Calculated properties

A gallium substitutional on gold in AuCNi3 [Pm-3m] (substitution level 1/8) was studied in optB86b-vdW (remark: doubtful: it includes the strain energy of another functional's geometry), where its energy of substitution equals -1.48 eV.

Within HSE06, a tantalum substitutional on magnesium in MgO4V2 [I41/amd] (substitution level 1/4) (remark: not the ground state; doubtful: it includes the strain energy of another functional's geometry) is found to have an energy of substitution of 2.87 eV.

An indium substitutional on tin in Cu2HgSSe3Sn [Cm] (substitution level 1/4) was studied in PBEsol, where its energy of substitution equals -0.25 eV.

Within r2SCAN+SOC, Al substituting for Si in Co2HfSi2 [I4/mmm] (1 in 10) (remark: doubtful: it includes the strain energy of another functional's geometry) is found to have an energy of substitution of 1.10 eV.

A silver substitutional on copper in CuPZr2 [Amm2] (substitution level 1/7) was studied in r²SCAN, where its energy of substitution equals 1.15 eV.

Within HSE06, F substituting for N in Zr4BN2 [Cmcm] (1 in 12) is found to have an energy of substitution of 0.35 eV.

Within r²SCAN, a niobium substitutional on tantalum in wolframite InO4Ta (substitution level 1/4) is found to have an energy of substitution of 0.72 eV.

A substitutional platinum impurity (site 1 of 2) in Cu [C2/m] (substitution level 1/27) was studied in PBEsol, where its energy of substitution equals -0.51 eV.

Within PBEsol, an indium substitutional on hafnium in HfS4Sn [Imma] (substitution level 1/4) is found to have an energy of substitution of 3.99 eV.

Within r2SCAN+rVV10, Te substituting for S in 2H-TaS2 [P63/mmc] (1 in 16) (remark: doubtful: the cells may differ in a second way, such as a distortion that only some of them made, so their differences needn't come from the stated change) is found to have an energy of substitution of 1.32 eV.

Within PET-MAD-S 1.6 (machine-learned potential), a lanthanum substitutional on calcium in C6Ca [P63/mmc] (substitution level 1/8) is found to have an energy of substitution of 1.04 eV.

A phosphorus substitutional on nitrogen in antiperovskite Co4N (substitution level 1/8) was studied in rMS-RPBEl (remark: doubtful: it includes the strain energy of another functional's geometry), where its energy of substitution equals 0.80 eV.

A palladium substitutional on rhodium (site 2 of 2) in As2RhSi3 [P1] (substitution level 1/6) was studied in HSE06, where its energy of substitution equals 1.39 eV.

Within r2SCAN+D3(BJ)+SOC, a mercury substitutional on sodium in NaO2Tl [I41/amd] (substitution level 1/8) (remark: doubtful: it includes the strain energy of another functional's geometry) is found to have an energy of substitution of 3.20 eV.

Within MACE-MPA-0 (machine-learned potential), a germanium substitutional on aluminum (5-fold site) in Al6CaPt4 [P-6m2] (substitution level 1/18) is found to have an energy of substitution of 0.91 eV.

Within LAK, a cobalt substitutional on molybdenum in molybdenite (MoS2) [P63/mmc] (substitution level 1/8) (remark: doubtful: it includes the strain energy of another functional's geometry) is found to have an energy of substitution of 3.91 eV.

Within MS-PBEl, a tungsten substitutional on molybdenum in Fe2MoV5 [I4/mmm] (substitution level 1/4) (remark: doubtful: it includes the strain energy of another functional's geometry) is found to have an energy of substitution of 0.15 eV.

A titanium substitutional on scandium in AgNi2Sc [P4/mmm] (substitution level 1/8) was studied in r²SCAN, where its energy of substitution equals 0.88 eV.

Within HSE06, an aluminum substitutional on zinc in CsCl-type YbZn (substitution level 1/16) is found to have an energy of substitution of -0.06 eV.

Within SG4, N substituting for C (next to 1 Si and 3 Ti) in Ti2SiMoC4 [P3m1] (1 in 16) is found to have an energy of substitution of -2.80 eV.

Within AM05, an antimony substitutional on tellurium in ordered CdSe0.75Te0.25 [Amm2] (substitution level 1/4) (remark: doubtful: it includes the strain energy of another functional's geometry) is found to have an energy of substitution of 1.59 eV.

An iridium substitutional on platinum (site 1 of 3) in BaP3Pt2 [P21/c] (substitution level 1/8) was studied in BEEF-vdW (remark: doubtful: it includes the strain energy of another functional's geometry), where its energy of substitution equals 0.74 eV.

An aluminum substitutional on platinum in B2CaPdPt6Sr2 [C2/m] (substitution level 1/18) was studied in PBEsol (remark: doubtful), where its energy of substitution equals 0.71 eV.

A germanium substitutional on indium in BiIn2Mg [P4/mmm] (substitution level 1/16) was studied in r²SCAN (remark: doubtful: this method may have relaxed the cell to another structure than the given one), where its energy of substitution equals 0.46 eV.

An aluminum substitutional on germanium (4-fold site) in AgGa4Ge3Sr2 [C222] (substitution level 1/9) was studied in r²SCAN, where its energy of substitution equals -0.34 eV.

An iodine substitutional on selenium (site 1 of 3) in S7Se3Sn4Zr [P3m1] (substitution level 1/9) was studied in HSE06+D3(BJ) (remark: doubtful: it includes the strain energy of another functional's geometry), where its energy of substitution equals 0.42 eV.

A copper substitutional on iridium in IrZr3 [C2] (substitution level 1/8) was studied in PET-OMat-S (machine-learned potential), where its energy of substitution equals 1.94 eV.

A copper substitutional on zinc in Ga2Pt2Zn [P-3m1] (substitution level 1/6) was studied in PBEsol, where its energy of substitution equals 0.67 eV.

A carbon substitutional on phosphorus in BiPTi2 [P63/mmc] (substitution level 1/8) was studied in r²SCAN, where its energy of substitution equals 1.41 eV.

A chlorine substitutional on oxygen (5-fold site) in Cd2O4Sn [Pbam] (substitution level 1/16) was studied in r²SCAN, where its energy of substitution equals 2.62 eV.

Within PBEsol, a vanadium substitutional on uranium in Na4O5U [I4/m] (substitution level 1/4) (remark: doubtful) is found to have an energy of substitution of 5.57 eV.

Hf substituting for Sn in Ti3Sn [Pm-3m] (1 in 8) was studied in vdW-DF-C09 (remark: doubtful: it includes the strain energy of another functional's geometry), where its energy of substitution equals 1.35 eV.